ordinary Si–Si bond in the vicinity of the Si(001)/Si4O5N2 interface, 1.0 Å into the Si from interface 1, total charge 0, reaction: Si-Si + H2S → Si-SH + H-Si
functional: RPBE
remark: one path at one site in one model; not checked against measurements
Ea (forward): 1.90 eV
reverse energy barrier: 0.95 eV
ΔE_rxn: 0.94 eV

CHOH(ads) → COH(ads) + H(ads) on Al/Cu-terminated θ-CuAl2(101)
functional: harmonic transition-state theory on rev-vdW-DF2
remark: this method missed its lab check on barriers
200 °C forward rate constant, log10(k/s⁻¹): 1.9
300 °C forward rate constant, log10(k/s⁻¹): 4.0
400 °C forward rate constant, log10(k/s⁻¹): 5.4
log10 kb (s⁻¹ per site, unit coverages) at 300 °C: 6.8

gas-phase ion-pair formation e⁻ + Nb(NtBu)Br → NbBr⁻ + NtBu⁺ (rearranged) + e⁻
functional: CCSD(T)//ωB97X-D3(BJ)
remark: not checked against measurements; some of this molecule's thresholds have a large triples correction; a ground state's spin is unsure
reaction threshold energy from thermochemistry at 0 K: 10.74 eV

diamond cubic Si (space group Fd-3m, no. 227), Sn on a lattice site next to Pt on a lattice site (Sn_Si–Pt_Si), charge -1, spin 1/2, about C1 symmetry, nucleus: Si with 1 Pt at 2.31 Å and 3 Si at 2.32 to 2.38 Å, 2.31 Å from the atom with the most spin
functional: DD-PBE0 on HSE06 geometries
remark: sensitive to the k-mesh; rough, as it's sensitive to the k-mesh; the isotropic part lacks core polarization
isotropic part of the ²⁹Si hyperfine tensor: -63.7 MHz
anisotropic ²⁹Si hyperfine constant b (A∥ = a + 2b): -13.6 MHz

SiO2/Si0.75Ge0.25(001) system with the in-plane lattice parameter fixed to that of Si, interstitial H (charge +1; 8.1 Å into the Si0.75Ge0.25 from the interface; nearest its centre are H at 0.0 Å, Si at 1.6 Å and Ge at 1.7 Å) in a stack
functional: PBEsol on HSE06 geometries
remark: atoms' shifts narrowly missed their lab check; one small model of the interface; the alloy is an ordered stand-in
change in initial-state Si 2p binding energy caused by the defect at one atom 1.6 Å from its centre: 0.73 eV
change in initial-state Ge 2p binding energy caused by the defect at one atom 1.7 Å from its centre: 0.89 eV
change in initial-state Si 2p binding energy caused by the defect at one atom 2.9 Å from its centre: 0.30 eV
change in initial-state Ge 2p binding energy caused by the defect at one atom 3.0 Å from its centre: 0.39 eV
initial-state contribution to the defect-induced Si 2p binding-energy shift ΔEB, averaged over 2 atoms at a distance of 3.1 Å from the defect center: 0.35 eV
change in initial-state Si 2p binding energy caused by the defect at one atom 3.2 Å from its centre: 0.35 eV

hydrogen-terminated germanium (111) with one Ge-H bond per top-layer atom, etch step (*Ge)GeHF2 + HF(g) + H2O(g) → *GeH + GeHF3(g) + H2O(g) (HF breaking the last Ge-Ge back bond, with H2O as the proton's relay), lateral cell size: 1.25 nm²
functional: RPBE//r2SCAN+rVV10
remark: r2SCAN+rVV10 missed its lab check on barriers; a lower path may exist
energy barrier from the adsorbed reactants to the transition state: 1.87 eV
transition-state energy minus the sum of the isolated reactant energies: 1.64 eV
Ea,rev (from adsorbed products): 1.50 eV

otherwise H-covered 4H-SiC(0001) with bilayer steps, reaction B(CH3)3(g) → B(CH3)2* + CH3* (dissociative adsorption; B(CH3)2 goes to the C atom and CH3 to the Si atom) at an atom of a step's edge and the lower terrace's nearest (bare C and bare Si), 2.62 nm² cell
functional: r2SCAN+rVV10
remark: not checked against measurements
pre-reaction adsorption energy, negative when bound: -0.33 eV
energy of the product relative to the separated reactants: -2.72 eV

bare NiAl(110), ordered monolayer of the alcohol C18H38O (R-OH → RO* + ½ H2, R = octadecyl), 4.33 molecules per nm², 1 per cell
functional: optB88-vdW on rev-vdW-DF2 geometries
remark: not checked against measurements; noisy by about 0.05 eV
work function Φ of the uncoated substrate: 4.89 eV

cubic SrTiO3 (Pm-3m) with Ce at 6.25% of the Sr positions and a dopant density of 1.0 × 10²¹ /cm³, periodically repeated neutral dopants, lattice constants fixed at the undoped r2SCAN values, no SOC
functional: r2SCAN meta-GGA
remark: not checked against measurements; forms that distort the whole host were lower
εF − εc for the undoped host with a jellium background at matched electron concentration: 0.153 eV

t-phase Hf0.25Zr0.75O2 (P42/nmc) with 12.5% Al (cation-site basis) and 3.12% compensating O vacancies (O-site basis), no applied stress, one SQS realization with cell contents Zr21Hf7Al4O62
functional: HSE06 hybrid DFT
remark: not checked against measurements; the tetragonal cell is distorted, and is tetragonal only on average
smallest of the three pseudocubic lattice parameters: 5.040 Å
pseudocubic lattice parameter bpc, with apc ≤ bpc ≤ cpc: 5.068 Å
longest pseudocubic axis: 5.152 Å

Ruddlesden-Popper Sr5Ti4O13 with 1 La for Sr and 1 Sc for Ti in 2 formula units, lowest arrangement found, stress-free, space group P1
functional: HSE06 on r2SCAN+rVV10 geometries
remark: not checked against measurements
theoretical energy band gap: 3.4 eV

monoclinic ZrO2 (space group P21/c), C on O's site next to Hf on Zr's site, charge -1, spin 1/2, on the O site with 4 Zr at a mean 2.21 Å, about C1 symmetry, nucleus: Zr with 6 O at 2.05 to 2.31 Å and 1 C at 2.27 Å, 2.27 Å from the atom with the most spin
functional: r2SCAN on HSE06 geometries
remark: this charge is never the stable one
e²qQ/h (⁹¹Zr): -21.9 MHz
net spin within the atom's Voronoi cell: 0.092 electrons

DB_Ge (Ge2O back-bond configuration) with added Cl near the GeO2/Ge(001) interface, in the germanium, 0.8 Å away from interface 1
functional: HISS
remark: one site in one model; the site was built around H, so may be tight; a lower structure may be missing; not checked against measurements
Cl binding energy at fixed charge state q = 0 (free-atom reference, positive = bound): 2.72 eV
binding energy Eb with respect to a free Cl atom (EF at the Ge VBM, Eb > 0 if bound): 2.65 eV
Eb vs. free Cl atom (EF at Ge midgap, positive if bound): 2.72 eV
energy required to remove Cl as a free atom with EF at the bottom of the Ge conduction band: 2.31 eV

clean bixbyite Y2O3(111) with 4.6 O/nm² exchanged for S, reaction O(surface) + 1/2 S2(g) → S(surface) + 1/2 O2(g), in-plane supercell area: 1.94 nm2
functional: RPBE//r2SCAN+rVV10
remark: not checked against measurements; a rebuilt layer, which a real surface needn't reach
mean reaction energy between zero coverage and this coverage: 1.71 eV

Si2H6* → SiH3SiH2* + H* on I-precovered, Si-terminated Mo3Si(110) (5.9 I/nm²), periodic surface cell of 1.35 square nanometres
functional: rev-vdW-DF2
remark: this method missed its lab check on clean surfaces' barriers; getting through the layer probably has a higher barrier
transition-state energy relative to the separately adsorbed products: 0.32 eV
energy of the activated complex relative to the reactant in the gas phase: 0.16 eV

splitting of the silicon model compound Si(OH)3-SiF3 at the Si-Si bond by the F⁻ anion in water, associative pathway, 3 additional explicit waters, etchant concentration 1 mol/L
functional: LC-ωPBE-D3(BJ)/SMD//B3LYP-D4
remark: this method missed its lab check
Gibbs energy change ΔG for forming the prereaction complex from the separated reactants at 25 °C: 8.5 kJ/mol
first transition-state free energy referenced to the reactants at infinite separation (silicon–fluorine bond formation, 25 °C): 32.9 kJ/mol
G_rel of the 1st intermediate (adduct, T = 25 °C, referenced to separated reactants): -3.8 kJ/mol
ΔG‡ of TS2 (Si–Si scission, 25 °C) measured from the separated reactants: 26.9 kJ/mol
Gibbs free energy of the second intermediate (bond cleaved, new group on the central atom) relative to the separated reactants at 25 °C: 2.1 kJ/mol
G(TS3) − ΣG(isolated reactants) for Si–O bond making with H transfer at 25 °C: -0.4 kJ/mol